First-principles data

TbNiGe(101) surface (Pnma, orthorhombic), nonmagnetic calculation; DFT (r2SCAN); surface energy: 1.15 J/m²
Ag16Hg8Ge7RuS32 (P1, triclinic); DFT (r2SCAN); bulk modulus: 57 GPa
WPt (Fd-3m, cubic); DFT (r2SCAN); formation energy: 0.05 eV per atom
HgZn15O16 (Cm, monoclinic); B3LYP; volume: 12.6 Å³ per atom
Cu2ZrIn (Fm-3m), (110) surface; DFT (r2SCAN); adsorption energy of whole NH3 in r2SCAN: -1.34 eV
trirutile-type MgTa2O6; PBE0; formation energy: -2.99 eV per atom
Zn8Ge3Si4CP16 (I-4); r2SCANh; magnetic moment: 0.00 μB per atom
AgCuHgSnTe4 (I-4), (101) surface; the study of adsorption in HSE06 (starting from r2SCAN+rVV10's structures) (remark: on one of two sides that nearly tie); adsorption energy of S by HSE06: 0.20 eV; adsorption energy of O less that of S by HSE06: 1.51 eV